Simulation summary

Q: What does r2SCAN+rVV10 give for BaInO6SbSr (F-43m)?
A: The volume is 13.8 Å³ per atom.

Task: estimate the DFT-r2SCAN result for BiO7Y3 (Cmcm).
Answer: bulk modulus 157 GPa

Q: What does DFT-r2SCAN give for BaLi2Te2 (Pnma)?
A: The bulk modulus is 29 GPa.

Task: estimate the DFT-r2SCAN result for alpha-PbO2 (Pbcn).
Answer: energy of formation -0.96 eV per atom
As measured, it has a formation enthalpy of -63.2 kcal/mol (α, 298 K).

Task: estimate the DFT-HSE06 result for B2O6SrTi (R-3).
Answer: net moment 0.00 μB per atom

Q: What does DFT-r2SCAN give for Ru2Sn (Pnma)?
A: The shear modulus is 84 GPa and the Young's modulus is 223 GPa.

Task: estimate the DFT-r2SCAN result for Al2AuTh (001) (Cmcm).
Answer: surface energy 1.15 J/m²

Task: estimate the DD-RSH-CAM, as a correction to r2SCAN+rVV10 result for Ga2GeN4Zn (110) (Pmn2_1).
Answer: electron affinity by DD-RSH-CAM 3.03 eV and ionisation energy by DD-RSH-CAM at the most stable face 6.78 eV

Task: estimate the r2SCAN+rVV10 result for Au2Bi3 (P6_3/mmc).
Answer: energy of formation 0.03 eV per atom

Q: What does HSE06, as a correction to r2SCAN+rVV10 give for the (001) surface of stannite Cu2ZnGeS4 (I-42m)?
A: The ionisation energy by HSE06 is 5.29 eV and the electron affinity by HSE06 at the most stable face is 3.61 eV.

Q: What does DFT-HSE06 give for As7Ga8N (F-43m)?
A: The volume is 21.2 Å³ per atom.

Q: What does the study of a defect in HSE06 (with r2SCAN's lattice and size correction) give for a C-on-Ga substitution (C_Ga) in As26Ga27N (P1)?
A: The defect's acceptor level by HSE06, above the valence-band top is 1.01 eV and the defect's deepest level by HSE06, from the nearer band edge is 0.05 eV.

Q: What does DFT-HSE06 give for As4HgIn4Se (R3m)?
A: The theoretical least direct gap is 0.30 eV and the theoretical band gap with spin-orbit coupling is 0.17 eV.

Q: What does r2SCAN+rVV10 give for Ag2HgSe4Sn (I-42m)?
A: The energy of formation is -0.26 eV per atom.

Task: estimate the DFT-r2SCAN result for N2NaNb (R-3m).
Answer: volume 11.9 Å³ per atom

Q: What does DFT-r2SCAN give for BY (R-3m)?
A: The density is 4.80 g/cm³, the energy above competing phases is 56 meV/atom, the cohesive energy is 5.57 eV/atom and the states at Fermi level is 0.83 per eV per atom.